First-principles data

We ran RPBE on C at the asymmetric 33.6° grain boundary (-2 -13 5)/(-3 -3 2) (Σ33) in bcc Mo (lowest arrangement found, 5.73 solute atoms per nm²) (remark: not checked against measurements; a lower structure may exist) and found that its segregation energy from its most stable site in bulk Mo, mean per solute atom (negative if bound) is -2.04 eV. When oxygen vacancy with 2 incorporated hydrogen atoms near the interface of amorphous Al2O3 on amorphous InGaZn4O7 (0.1 Å into the amorphous Al2O3 from interface 1) is calculated with HISS (remark: one site in one model; shallow levels aren't counted; the passivant doesn't stay bonded at the defect), the lowest-formation-energy charge state with the Fermi level at the valence band edge of amorphous InGaZn4O7 is 4 e and the thermodynamically stable charge state for EF at the a-InGaZn4O7 CBM is 2 e. We ran PBEsol + dilute-defect thermodynamics on an Al vacancy in Cu3Al (Pmmn) (with the a axis shorter than b) (remark: the same calculation in r2SCAN missed its lab check on diffusion in compounds) and found that its Arrhenius formation energy at 300 °C at exact stoichiometry is 1.65 eV, its Arrhenius formation energy at 300 °C in Al-rich material (0.2 at.% excess Al) is 1.94 eV and its Arrhenius formation energy at 300 °C in Cu-rich material (0.2 at.% excess Cu) is 1.36 eV. When interstitial H in a non-crystalline In-Ga-Zn mixed oxide (In:Ga:Zn = 2:2:1 by moles of metal) (mean over sites) is calculated with DD-PBE0 (remark: a learned potential made the glass; not checked against measurements), the minimum single-hop proton migration barrier to another O, q = +1 is 0.69 eV. When the recoil ejection of H from the surface of Si(111), with one H on each top Si atom (kick along the outward normal to the H atom, which has 1 H-Si bond to the surface and is outermost, 1.15 nm² cell at 0 K) is calculated with r2SCAN+rVV10 on r2SCAN geometries (remark: the same calculation in r2SCAN missed its lab check on differences between elements' cohesive energies), the energy to remove a neutral H atom to infinity without relaxation is 3.52 eV. When V_O in a-In-Ga-O (In:Ga = 3:1) is calculated with DD-PBE0 (remark: a learned potential made the glass; not checked against measurements), the sample-to-sample standard deviation of the long-range migration barrier out of the deepest site, charge state +2 is 0.23 eV. We ran ωB97M-V/SMD//B3LYP-D4 on HF2⁻-induced splitting of Ti(OH)2F-OTi(OH)3 (TiO2 model cluster) at its Ti–O bond under aqueous conditions (3 further explicit waters, etchant at 1 mol/L, a path on which the metal first binds the new group) (remark: this method missed its lab check; the metal has fewer neighbors than in many solids, so may react far more easily than its film; the metal may hold too few waters; ωB97M-V's barriers on metals are below measured ones; forms with a further bridge, which can be much lower, were left out) and found that its gas-phase electronic energy component of the Gibbs free energy of activation at 25 °C is 39.3 kJ mol⁻¹, its continuum solvation contribution to ΔG‡ at 25 °C is 25.4 kJ mol⁻¹, its zero-point component ΔE_ZPE of the Gibbs activation energy at 25 °C is -3.4 kJ mol⁻¹, its thermal contribution to the activation enthalpy (excluding zero-point energy) at 25 °C is -2.1 kJ mol⁻¹ and its contribution of the entropy of activation to ΔG‡ at 25 °C (−TΔS‡) is 3.0 kJ mol⁻¹. We ran HSE06 ΔSCF on r2SCAN+rVV10 geometries on a Si atom (bonded to 4 O, and to O of the surface) of intact adsorbed Si(OEt)4 on amorphous InGaZnO4 with 6.9 OH per nm² (coverage 0.86 per nm²) (remark: its lab check passed, but had no case like this; one small patch, and a learned potential made the glass; the surface is metastable, as it has a lower form; partly dissociated, with a bond stretched by over 18%; a bond of the surface opens) and found that its Si 2p3/2 BE (vs. E_vac of the adsorbate-free surface, one-point calibration to experiment) is 106.92 eV.